According to DFT (PBE), L12 PdCu3 (Pm-3m) has a minimum optical phonon frequency ω_min at the Γ point (imaginary modes negative) of 142.8 1/cm.

At the DFT (PBEsol) level, an ultrathin sheet of TiSe₂ (-1% biaxial strain in its plane) shows a work function of 5.32 eV.

At the DFT (PBEsol) level, ZnO (F-43m) shows a computed min. direct gap of 0.617 eV. In experiments on it, the band gap is 3.27 eV (zinc blende).

According to SevenNet-l3i5 (machine-learned potential), CdSeO₄ (Cmcm, #63) (+0.75% uniaxial strain along [100]) has a strain energy of 0.219 meV/atom and a uniaxial stress (+ tensile, − compressive) of 0.610 GPa.